DFT results

* trigonal LiEr₃Ir₂ in #164: r2SCAN meta-GGA bulk modulus 105 GPa